First-principles data

Q: What does DFT-HSE06 give for Sc₂NiAl intermetallic [P4/mmm]?
A: The average volume per atom is 17.6 Å3/atom.

Task: estimate the HSEsol result for Heusler FeCo2Ge [Fm-3m].
Answer: average volume per atom 11.3 Å3/atom